HfPtCd (P2₁/m) | PBEsol | density of states within about 0.4 eV of the Fermi energy: 0.464 states/eV per atom
Ga₂GeSe (I4̄2d) | OFR2 (remark: doubtful: it includes the strain energy of another functional's geometry) | formation energy: -0.31 eV per atom
LiAg₃Br₄ (I4̄2m), neutral vacant lithium site (Va_Li), 32-atom supercell | GFN1-xTB (tight binding) | calculated widest band gap in the vicinity of the Fermi level: 2.922 eV | calculated energy gap between occupied and unoccupied states: 0.000 eV
Ta₂Mo₃C₂N₃ (P3m1), chromium at the molybdenum position (Cr_Mo) (site 1 of 3), site fraction 1/12 | HISS | density of states within about 0.4 eV of the Fermi energy: 0.157 states/eV per atom